cubic GaN (gallium mononitride) [F-43m], under uniaxial tension along [100], all other stress components relaxed
functional: r2SCAN meta-GGA
volume change (at 1% tensile strain): 0.3 %
volume change (at 2.5% tensile strain): 0.8 %
volume change (at 5% tensile strain): 1.6 %
volume change (at 7.5% tensile strain): 2.6 %
volume change (at 10% tensile strain): 3.6 %
volume change (at 12.5% tensile strain): 4.7 %

ZrS2 [P-3m1], 1T polytype, in shear on (0001) along [-1100], other stresses relaxed
functional: r2SCAN+rVV10
remark: the indices depend on the axes' setting, which may be turned 180° about c from the usual one
volume change (at 17.5% shear strain): 5.3 %

rhombohedral LiTaO3 (lithium metatantalate) [R3c], LiNbO3 structure, (0001) biaxial tension, equal in-plane strains, zero out-of-plane normal stress
functional: r2SCAN meta-GGA
remark: past the first instability in r2SCAN
volume change (at 8% biaxial strain): 12.9 %
volume change (at 10% biaxial strain): 17.4 %

WC [P-6m2], WC-type structure, under a constant hydrostatic tension of 2 GPa, in shear on (0001) along [1-100], other stresses relaxed, stress and strain counted from the hydrostatic state
functional: r2SCAN meta-GGA
volume change (at 1.4% shear strain): 0.0 %
volume change (at 3.5% shear strain): 0.1 %
volume change (at 7% shear strain): 0.4 %
volume change (at 10.5% shear strain): 0.8 %
volume change (at 12.2% shear strain): 1.1 %
volume change (at 14% shear strain): 1.5 %

Cu (copper) [Fm-3m], ordered alloy with titanium at a site fraction x = 1/16 on the copper sublattice, Cu15Ti (neutral, Im-3m), loaded in tension along [110] with the transverse and shear stresses relaxed
functional: r2SCAN meta-GGA
volume change (at 1% tensile strain): 0.3 %
volume change (at 2.5% tensile strain): 0.6 %
volume change (at 5% tensile strain): 1.1 %
volume change (at 6.2% tensile strain): 1.2 %
volume change (at 7.5% tensile strain): 1.3 %
volume change (at 10% tensile strain): 1.0 %

tetragonal TiO2 (titanium(IV) oxide) [I4_1/amd], anatase, [001] tension, other stress components zero
functional: r2SCAN meta-GGA
volume change (at 15% tensile strain): 5.1 %

cubic Ni (nickel) [Fm-3m], under uniaxial tension along [111], all other stress components relaxed
functional: DFT (PBEsol)
remark: past the first instability in PBEsol
volume change (at 30% tensile strain): 21.4 %

tetragonal Mo5Si3 (pentamolybdenum trisilicide) [I4/mcm], W5Si3-type crystal, [100] tensile test, cell otherwise free to relax
functional: r2SCAN meta-GGA
volume change (at 1% tensile strain): 0.4 %
volume change (at 2.5% tensile strain): 1.1 %
volume change (at 5% tensile strain): 2.2 %
volume change (at 7.5% tensile strain): 3.2 %
volume change (at 10% tensile strain): 4.3 %
volume change (at 12.5% tensile strain): 5.3 %

Pd [Fm-3m], in shear on (111) along [-1-12], other stresses relaxed
functional: r2SCAN meta-GGA
remark: a lower, probably false magnetic state was set aside
volume change (at 1.4% shear strain): 0.0 %
volume change (at 3.5% shear strain): 0.0 %
volume change (at 7% shear strain): 0.2 %

AlAs [F-43m], in uniaxial strain normal to (111), lateral lattice held
functional: r2SCAN meta-GGA
volume change (at 1.2% tensile strain): 1.2 %
volume change (at 3% tensile strain): 3.0 %
volume change (at 6% tensile strain): 6.0 %
volume change (at 9% tensile strain): 9.0 %
volume change (at 12% tensile strain): 12.0 %
volume change (at 15% tensile strain): 15.0 %

Ge (germanium) [Fd-3m], ordered alloy with arsenic at a site fraction x = 1/16 on the germanium sublattice, neutral Ge15As supercell, space group F-43m, (111)[11-2] shear, all other stress components relaxed
functional: r2SCAN meta-GGA
volume change (at 21% shear strain): -1.8 %
volume change (at 24.5% shear strain): -2.2 %
volume change (at 28% shear strain): -2.7 %
volume change (at 31.5% shear strain): -3.4 %
volume change (at 33.2% shear strain): -3.8 %
volume change (at 35% shear strain): -4.3 %